Simulation summary

| Formula | Theory | Remark | Insulator density [g/cm3] | Gate dielectric optical permittivity ε_opt |
|---|---|---|---|---|
| film of amorphous GeO1.45N0.36 on GaN | DFT (r2SCAN) | a learned potential made the glass | 3.905 | 3.060 |